Computed values

Hf₂S₃Se₅Zr₂ [P1, no. 1]
functional: r2SCAN+D3(BJ)
a-axis length: 3.723 Å
unit cell dimension b: 6.451 Å
c: 12.71 Å

AlPt₅ [P-62m, no. 189], (10-10) face, 16.6 Å film
functional: r2SCAN+SOC
remark: doubtful: it includes the strain energy of another functional's geometry
surface formation energy: 2.0 J/m²